formula  space group  system  method  result
MgCd2Zn3Te6  P3m1  -  r2SCAN+D3(BJ)-ATM  calculated bandgap energy 1.39 eV
CrCoPt2  P4/mmm  -  r2SCAN+SOC  net spin moment 1.32 μ_B/atom
TiWInC  P-6m2  -  r2SCAN meta-GGA  formation energy from the elements -0.40 eV atom⁻¹
Cs2K3NaH4F2  C2  +1.5% biaxial strain in the (001) plane, other dimensions held  r2SCAN meta-GGA  mean nearest-neighbor separation 2.580 Å; shortest Na–neighbor distance in the first coordination shell 2.303 Å; longest Na–neighbour distance in the first coordination sphere 2.492 Å